Calculated properties

H|Si4|CN at +1.5% strain with 16×10¹² holes per cm² / VASP (PBE, rigid bands) / electric-field-induced change in Eg -54 meV / gate-stack CET 1.80 nm
H|Ge1Si1|H at +0.5% strain with 9×10¹² holes per cm² / r2SCAN / electric-field-induced change in Eg 20 meV / V_gate -0.902 V / gate-stack CET 1.72 nm
CH3|Ge2Si2|H at +2.7% strain with 8×10¹² holes per cm² / VASP (PBE, rigid bands) / electric-field-induced change in Eg 86 meV / gate-stack CET 1.78 nm
F|Ge1Si4|CN at +2% strain with 20×10¹² holes per cm² / Quantum ESPRESSO (PBE, charged gate) / electric-field-induced change in Eg 148 meV / gate-stack CET 1.75 nm